Simulation summary

formula, symmetry, case, functional, result
trigonal Mo3VSe3Te5, P3m1, "Al_Mo center (site 2 of 3), 1 of 9 replaced", rVV10, DOS within ~0.4 eV of EF 0.419 states/eV per atom; spin polarization near the Fermi level -7.04 %; net magnetic moment of the simulation cell (spin only) 2.768 μ_B; maximum site-projected spin moment 0.935 μ_B
hexagonal Zr2Fe3Ge, P6_3/mmc, -, DFT-HSE06, DOS within ~0.4 eV of EF 0.454 states/eV per atom; spin polarization near the Fermi level -18.70 %; maximum site-projected spin moment 2.857 μ_B
hexagonal CaZr3N4, P6_3/mmc, "Ti_Zr center (site 2 of 2), 1 of 18 replaced", DFT-r2SCAN, DOS within ~0.4 eV of EF 0.250 states/eV per atom
trigonal HfTaSe3Te, P3m1, "I_Te center, 1 of 4 replaced", rev-vdW-DF2, DOS within ~0.4 eV of EF 0.368 states/eV per atom